DFT results

Calculations on interstitial H at the coherent twin boundary on (111) in CdTe [F-43m] (a rotation twin, charge +1) with r²SCAN (remark: not checked against measurements) yield a minimum segregation energy over sites in the planar fault, for the side of the polar fault on which the defect has the lower energy, negative if bound to the fault of -0.008 eV and a dopant segregation energy at the most favorable site near the fault, taken from the side of the polar fault with the lower dopant energy, negative values meaning segregation is favored of -0.017 eV. Calculations on the gas-phase reaction TeH(OMe) → Te + MeOH with transition-state theory on ωB97M-V//PBE0-D3(BJ) (remark: not checked against measurements; the products need a change of spin) yield a decadic logarithm of k∞ in s⁻¹ at a temperature of 200 °C of -5.4, a decadic logarithm of k∞ in s⁻¹ at a temperature of 300 °C of -2.2 and a decadic logarithm of k∞ in s⁻¹ at a temperature of 400 °C of 0.1. With HSE06 + Boltzmann transport with a constant mean free path, we obtain for CsCl-type TiRh (r2SCAN-optimized geometry) (remark: not checked against measurements; the lattice has imaginary phonons at 295 K in one or more functionals) an orbital MR (B ⊥ I, Bλ = 100 T nm, three-axis average) of 0.93 %, an orbital MR (B ⊥ I, Bλ = 1000 T nm, three-axis average) of 23 %, an orbital LMR at B × MFP = 100 T nm (mean of three axes) of 0.36 % and an orbital LMR at B × MFP = 1000 T nm (mean of three axes) of 9.2 %. With r2SCAN ΔSCF, we obtain for an O atom (neighbours Ga at 1.80 Å (which has 4 O), Ga at 1.82 Å (3 O), In at 2.16 Å (6 O); 2.61 Å from the defect) at an O vacancy holding one H (charge +1; as H on metal; the missing O was bonded to 1 In and 2 Ga; nearest metals Ga at 1.9 Å, Ga at 1.9 Å, In at 2.7 Å, Zn at 3.4 Å and In at 3.5 Å) in non-crystalline In–Ga–Zn oxide with [In]:[Ga]:[Zn] = 1:3:2 (remark: not checked against measurements; a learned potential made the glass; without the cell's charged background, about 0.2 eV higher per unit of positive charge) an O 1s core-level shift (CLS) from the mean O binding energy in the pristine film of 0.29 eV.